Calculated properties

Compound; System; Theory; Remark; Segregation energy from a substitutional site in bulk TiSi2 (negative if bound) [eV]
Cl on the Si site at the (131) twin boundary in C54 TiSi2; solute on the silicon site, offset 0.4 Å from the boundary plane, 0.73 nm² of GB area per solute, lattice constants a < b < c; r²SCAN; not checked against measurements; -0.29